DFT results

Q: What does r2SCAN+rVV10 with HSE06 band edges give for ZrS2 on MoTeS?
A: The electron barrier from the lower sheet into the upper is -0.244 eV.

Q: What does r2SCAN+rVV10 give for HfTe3(001) with a PdAs2(100) overlayer?
A: The work of separation is 0.506 J/m², the shortest distance across is 2.74 Å and the contact potential is 0.346 eV.

Q: What does DFT (r2SCAN) give for V3C2 [Cmcm]?
A: The formation energy is -0.6 eV/atom.

Q: What does DFT (r2SCAN) give for a (11-20)-oriented surface of rhombohedral magnesium zirconium oxide MgZrO3 [R3c]?
A: The surface energy is 1.7 J/m2.

Task: estimate the r2SCAN+rVV10 result for BeTe(110) with a Hf(10-11) overlayer (remark: this method failed a lab check: work of separation).
Answer: work of separation 1.86 J/m²

Task: estimate the r2SCAN+rVV10 result for B4C(010) with a Ti2AlN(0001) overlayer.
Answer: shortest distance across 1.98 Å

Q: What does HSE06 with spin–orbit coupling give for an AlSb/InAs heterostructure, strained to InAs (110)?
A: The electron barrier from the first layer into the second is -1.34 eV, the hole barrier from the first layer into the second is 0.277 eV, the calculated first layer's gap is 1.36 eV and the calculated second layer's gap is 0.300 eV.
In experiments on the interface of AlSb with InAs, the conduction band offset is 1.35 eV (AlSb's edge is the higher, 300 K). In experiments on the interface of InAs with AlSb, the valence band offset is 0.11 eV (AlSb's edge is the higher, 300 K).

Task: estimate the r2SCAN with HSE06 band edges result for the Pt–InP(100) interface (remark: this method failed a lab check: a barrier's change between two contacts on one III–V crystal; this method failed a lab check: a barrier's change between two nitrides or other such compounds on Si or Ge).
Answer: electron barrier 0.435 eV and hole barrier 0.901 eV
As measured, Pt on InP has a Schottky barrier for electrons of 0.54 eV (300 K, n-type) and a Schottky barrier for holes of 0.74 eV (p-type).

Q: What does r2SCAN+rVV10 give for Ca2SnO4(010) with a TaO2(100) overlayer?
A: The shortest distance across is 1.93 Å and the interface dipole is 2.73 eV.

Task: estimate the r2SCAN+rVV10 result for BaMg2P2(0001) with a Mg2Ge(111) overlayer.
Answer: work of separation 1.66 J/m², shortest distance across 2.61 Å and interface dipole 0.0845 eV

Q: What does r2SCAN+rVV10 with HSE06 band edges give for Pm-3m RuAl(110) on Ia-3d Y3Al5O12(110) (remark: this method failed a lab check: a barrier's change between two metals on one substrate)?
A: The electron barrier is 2.24 eV and the hole barrier is 4.00 eV.

Q: What does r2SCAN+rVV10 give for the interface between Bi(0001) and wurtzite-structured BeO(10−10) (remark: this method failed a lab check: a work of adhesion's change between two substrates)?
A: The work of separation is 0.280 J/m², the work of adhesion (at most twice the metal's surface energy) is 0.284 J/m² and the contact angle is 95.0 degrees.